Formula & Symmetry & System & Theory & Remark & m$_{loc}$(Sn), q = -1, PAW-sphere projection [Bohr magnetons] \\
\hline
Mg$_{3}$CdTe$_{4}$ & No. 215 & point defect Sn$_{\mathrm{Te}}$, ordered phase of the alloy & r2SCAN+rVV10 & the spin is unsure & 0.29 \\